WSi2 (I4/mmm, no. 139), vacancies created by randomly removing Si atoms, 9% of Si sites, equivalent to 5.8 per 100 total lattice sites, no thermal vibrations, isotropic average by LDA + Kubo-Greenwood on PBEsol geometries (remark: not checked against measurements; the host has few or slow carriers, so it may be off severalfold) => residual resistivity 151 μΩ cm, residual resistivity per defect concentration 26 μΩ cm per % of sites
Al(CH3CH(CH2)CH3)2Cp(ads) on aluminum/rhodium-terminated RhAl(110) by rev-vdW-DF2 (remark: some starts fell apart, so it may be short-lived) => C-H bond length within the adsorbate 1.14 Å
a free-standing (010) film of 5 cation layers cut from θ (C2/m) Al2O3, indexed on a 11.8 × 2.9 × 5.6 Å cell, bare by one-shot HSE06 on r2SCAN+rVV10 orbitals and geometries (remark: not checked against measurements) => energy of the crystal that it was cut from relative to the bulk α (corundum, R-3c) phase 45.1 meV per cation
clean W(110) vs. a-Si3N4 bearing 4.3 NH2/nm² and 4.3 NH/nm², initial uptake of tetrakis(ethylmethylamido)hafnium after the inhibitor butanal (100 Pa; a layer with a one-molecule gap in each cell wherever it stays), under 10 Pa of precursor by transition-state theory on rev-vdW-DF2//r2SCAN+rVV10 (no better than guessing on published processes) (remark: this method missed its lab check on sticking probabilities; first steps on ideal surfaces, not a film's selectivity; one patch of a glass that a learned potential made; the slab has a lower form; this approach missed its lab check on selectivity; uptake on W(110) may be too high) => log10 of the uptake rate on W(110) over that on Si3N4 (150 °C) -6.5, log10 of the uptake rate on W(110) over that on Si3N4 (250 °C) -5.7, log10 of the uptake rate on W(110) over that on Si3N4 (350 °C) -5.2
a-SiO2 slab with 4.1 surface OH per nm², inhibitor layer of hexanethiol (bound by HexSH + OH* → C6H13S* + H2O), surface cell area 1.45 nm², 0.7 molecules nm⁻² by r2SCAN+rVV10 (remark: one patch of a glass that a learned potential made; the slab has a lower form; this layer may not form) => mean length of the S-Si bonds to the surface 2.09 Å, mean Bader charge of a molecule's largest adsorbed fragment -0.68 e, change in the cell's dipole moment from the uninhibited surface (positive if its positive end points outward) -0.14 e Å
MoH2* on Si-terminated Mo3Si(110) by rev-vdW-DF2 => shortest bond from adsorbate Mo to surface Mo 2.47 Å, shortest bond from adsorbate Mo to surface Si 2.47 Å, shortest bond from adsorbate H to surface Si 1.77 Å, shortest bond from adsorbate H to surface Mo 1.88 Å, longest Mo-H bond length within the adsorbate 1.88 Å
ring-to-chain isomerization of adsorbed C6 on Ru(0001), chain-C6: a chain of bare carbon atoms, ring-C6: a ring of bare carbon atoms by harmonic transition-state theory on rev-vdW-DF2 (remark: this method missed its lab check on barriers) => log10 of the forward rate constant in s⁻¹ (200 °C) 5.5, log10 of the forward rate constant in s⁻¹ (300 °C) 6.9, log10 of the forward rate constant in s⁻¹ (400 °C) 8.0, log10 of the backward rate constant in s⁻¹ (300 °C) 0.1
an isolated pair of neutral Zn and Kr atoms, lowest electronic state found, positive if the Kr end is positive by scalar-relativistic r2SCAN => dipole moment (1.2 Å apart) 4.45 D, dipole moment (1.3 Å apart) 4.72 D, dipole moment (1.4 Å apart) 4.89 D, dipole moment (1.5 Å apart) 4.97 D, dipole moment (1.6 Å apart) 4.95 D, dipole moment (1.8 Å apart) 4.64 D
scission of surface-bound CNH into surface-bound NH and a carbon adatom on Mo(321) by optB88-vdW//rev-vdW-DF2 (remark: the same calculation in rev-vdW-DF2 missed its lab check) => activation barrier from the adsorbed reactant 0.80 eV
CH3-covered Hf/N-terminated HfN(100), supercell area of 1.03 nm² by optB88-vdW//rev-vdW-DF2 (remark: not checked against measurements; the surface itself rearranges; a forced packing, past saturation; the program warned about an electronic state) => mean adsorption energy per adsorbate (negative if bound) (12.7 per nm²) -1.38 eV
amorphous In-Zn oxide (In:Zn = 1:3), Zn atom (with a share of the trapped electrons; neighbours O at 1.98, 2.01 and 2.01 Å; nearest metal Zn at 2.45 Å; 2.57 Å from the defect) at interstitial H (charge -1; as a hydroxyl; nearest metals Zn at 2.3 Å, Zn at 2.5 Å, Zn at 2.6 Å, In at 2.7 Å and Zn at 3.0 Å) by LAK on r2SCAN geometries (remark: such values missed their lab check; a learned potential made the glass; it may ionize in a larger cell; metals trap two of the electrons, and in HSE06 such forms are almost never as stable as charge +1) => quadrupole coupling C_Q of ⁶⁷Zn -12.4 MHz, field-gradient asymmetry η 0.53
the reaction MoOBr3* → MoOBr2* + Br* on Mo/N-terminated β-Mo2N(001) by harmonic transition-state theory on RPBE//rev-vdW-DF2 => log10 of the forward rate constant in s⁻¹ (200 °C) 10.3, log10 of the forward rate constant in s⁻¹ (300 °C) 10.8, log10 of the forward rate constant in s⁻¹ (400 °C) 11.1, log10 of the backward rate constant in s⁻¹ (300 °C, per site at unit coverages) 11.0
Ni 5-atom cluster supported on TiN(111) with a complete O layer occupying the next layer of N sites, before reaction with the surface by r2SCAN+rVV10 (remark: this method missed its lab check; an idealized termination) => energy of the heaped or upright form less the flat-lying form -0.20 eV
HMe-amd adsorbed on Al-terminated RuAl(100), HMe-amd: N,N'-dimethylacetamidine by rev-vdW-DF2 => shortest bond from adsorbate N to surface Al 2.02 Å, shortest bond from adsorbate C to surface Al 2.16 Å, longest C-N bond length within the adsorbate 1.53 Å, C-C bond length within the adsorbate 1.52 Å
reaction [In(HO2)2(H2O)5]⁺ + HO2⁻ ⇌ [In(HO2)3(H2O)3] + 2 H2O in aqueous solution, ligand, in any protonation state: peroxide by ωB97M-V/SMD//B3LYP-D4 with no outer waters (remark: this method missed its lab check; the method's mean absolute error on like measurements is 8.1 log units) => log10 of the binding constant at 25 °C 15.2, standard Gibbs energy of reaction at 25 °C -86.9 kJ/mol
non-crystalline In-Ga oxide of metal composition In:Ga = 1:1, In atom (bonded to 6 O; 3.68 Å from the defect) at an O vacancy (charge 0; the missing O was bonded to 2 In and 1 Ga; nearest metals Ga at 1.7 Å, In at 1.9 Å, In at 2.0 Å, Ga at 3.7 Å and In at 3.7 Å) by r2SCAN (remark: not checked against measurements; a learned potential made the glass; the structure isn't a minimum in HSE06; with the core hole its sign may differ) => initial-state In 1s binding-energy shift (relative to its element's mean in the defect-free film) -0.07 eV, initial-state In 1s binding-energy shift (relative to the same atom without the defect) 0.02 eV